First-principles data

amorphous InGaZnO4 of low density (5.24 g/cm³), Zn atom (neighbours O at 1.94, 1.98, 2.00 and 2.09 Å; nearest metal Zn at 3.26 Å; 4.59 Å from the defect) at an O vacancy holding one H (charge 0; as H on metal; the missing O was bonded to 2 Ga and 1 Zn; nearest metals Ga at 2.1 Å, Ga at 2.5 Å, Zn at 2.7 Å, Ga at 3.4 Å and In at 3.4 Å) by r²SCAN (remark: a learned potential made the glass; this form is never the stable one in HSE06) => s-channel spin population in the atom's projector augmented-wave sphere 0.004 electrons, p contribution to the atom's net spin in its projector augmented-wave (PAW) sphere 0.003 electrons, local d spin magnetization in the PAW sphere 0.002 electrons